r2SCAN+U shifted to the HSE06 gap predicts that rhombohedral MgMn2(BO3)2 in R-3 has a refractive index in the long-wavelength limit of 1.77, an electronic part of the relative permittivity (ε_el) of 3.15, a n(589 nm) of 1.80, an optical anisotropy Δn in the long-wavelength limit of 0.083, a Δn at 589 nm of 0.088 and an Abbe coefficient of 51.
r2SCAN meta-GGA predicts that cubic Zr4MoNi intermetallic in F-43m has a Re ε_r at 633 nm wavelength of -2.1 and an optical dielectric constant (imaginary part, 633 nm) of 24.
r2SCAN meta-GGA predicts that tetragonal SrAgGa2Al intermetallic in I-4m2 has a per-atom electron population of the occupied Ag(4d) states of 9.7, a DOS-weighted average of E − E_F over occupied Ag 4d states of -5.15 eV, a per-atom electron population of the occupied Ga(4s) states of 1.2, a DOS-weighted average of E − E_F over occupied Ga 4s states of -6.60 eV, a per-atom electron population of the occupied Ga(4p) states of 2.6 and a DOS-weighted average of E − E_F over occupied Ga 4p states of -2.47 eV.
r2SCAN meta-GGA gives orthorhombic calcium indium germanide (Ca2InGe) in Amm2 an elastic stiffness constant C44 of 23.0 GPa, an elastic stiffness constant C55 of 35.8 GPa and an elastic stiffness constant C66 of 39.3 GPa.
r2SCAN meta-GGA predicts that monoclinic Sr2OClF in C2/m has an electron effective mass for density of states calculations of 0.49 m_e, a conduction-band effective DOS at 300 K of 8.7e+18 per cm³, an energy separation to the next conduction band of 1.72 eV, an effective mass (holes) of 8.4 m_e, a m*_DOS,h of 13 m_e and an effective density of states in the valence band at 300 K of 1.1e+21 per cm³.
r2SCAN meta-GGA gives SrSnS2F in P4/nmm a per-atom electron population of the occupied F(2p) states of 5.8 and a DOS-weighted average of E − E_F over occupied F 2p states of -4.68 eV.
r2SCAN meta-GGA gives La3Rh2 in R-3c an interband contribution to ε_2 at 3 eV of 16 and an interband contribution to ε_2 at 5 eV of 6.5.
r2SCAN meta-GGA predicts that Ca2Au4In3 in Cmce has a bare plasma frequency ω_pl of 4.49 eV, a v_F,rms of 6.84 ×10⁵ m/s, a resistivity–mean free path product (ρλ) of 17.9 ×10⁻¹⁶ Ω m², a minimum plasma energy ħω_p of 4.22 eV, a highest plasma frequency ω_p in any direction of 4.67 eV and a ρλ product along the best axis of 16.5 ×10⁻¹⁶ Ω m².
r2SCAN meta-GGA gives tetragonal La3AgGa2 intermetallic in P4/mmm a width of the photon-energy range with hyperbolic dispersion of 0.00 eV and an average imaginary part of the interband relative permittivity (800–2500 nm) of 38.
r2SCAN+U+rVV10 gives rhombohedral lithium chromium chloride (LiCr3Cl8) in R-3m an average QTAIM atomic volume of Li of 3.5 Å^3, an average QTAIM atomic volume of Cr of 10.3 Å^3 and an average QTAIM atomic volume of Cl of 27.5 Å^3.
r2SCAN+rVV10 shifted to the HSE06 gap gives monoclinic rubidium thallium gallium iodide (RbTlGa2I4) in P2/m a refractive index in the long-wavelength limit of 2.33, an electronic part of the relative permittivity (ε_el) of 5.44, a n(589 nm) of 2.53, an optical anisotropy Δn in the long-wavelength limit of 0.011, a Δn at 589 nm of 0.016 and a direct optical absorption onset E_onset at 1 μm⁻¹ of 2.73 eV.
r2SCAN meta-GGA predicts that monoclinic calcium yttrium scandium selenide (Ca2YScSe4) in P2/m has a calculated E_gap of 0.00 eV.
r2SCAN+rVV10 predicts that C12H6N2O4Pb in Pmn21 has an electron effective mass along a of 1.2 m_e, an electron effective mass along b of 2.4 m_e and a c-axis electron effective mass of 3.5 m_e.
r2SCAN meta-GGA gives monoclinic CaAsP in C2 a P–P nearest-neighbor distance of 2.22 Å, an As–P nearest-neighbor distance of 2.38 Å, a Ca–P nearest-neighbor distance of 2.96 Å and a Ca–As nearest-neighbor distance of 3.01 Å.
r2SCAN meta-GGA predicts that monoclinic IrZn intermetallic in C2/m has a shear modulus of elasticity of 85.1 GPa, a Young's modulus E of 225 GPa, a Poisson's ratio ν of 0.33, a crystal density of 15.4 g/cm3, a bulk modulus (K) of 215 GPa and a universal elastic anisotropy (A_U) of 0.33.
r2SCAN meta-GGA gives Ca8Pd2Sb in C2/m an average volume per atom of 31.2 Å³/atom.